Computed values

crystal; symmetry; system; functional; remark; diffusion barrier of oxygen vacancies along the easiest route [eV]
Al2GeO5; Pnnm; -; r2SCAN (on a learned potential's structures, which DFT didn't relax again where its forces were small, with any size correction from that potential's own relaxations); -; 1.21
Bi2O3; P-1; ion: O, by: vacancy, directions: 1; r2SCAN (on a learned potential's structures, which DFT didn't relax again where its forces were small, with any size correction from that potential's own relaxations); -; 0.74
MgZn5Ti12O30; Pm; ion: O, by: vacancy, directions: 1; r2SCAN (on a learned potential's structures, which DFT didn't relax again where its forces were small, with any size correction from that potential's own relaxations); here with no correction for the supercell's size; 0.14
BiO₂; Pna2₁; ion: O, by: vacancy, directions: 1; r2SCAN+rVV10 (on a learned potential's structures, which DFT didn't relax again where its forces were small, with any size correction from that potential's own relaxations); here with no correction for the supercell's size; 0.63